Computed values

When tetragonal V2PdAu (P4/mmm) is calculated with DFT-LDA, the density of electronic states g(E) within roughly 0.2 eV on either side of the Fermi level is 1.036 states/eV per atom, the Fermi velocity averaged over the Fermi surface is 3.026 10⁵ m/s, the G_VRH is 99.97 GPa, the Young's modulus (Voigt–Reuss–Hill average) is 262.2 GPa, the C11 is 302.7 GPa and the C12 is 228.1 GPa.

We ran r²SCAN0 on monoclinic AlSBr (C2/m) and found that its calculated direct band gap is 5.479 eV.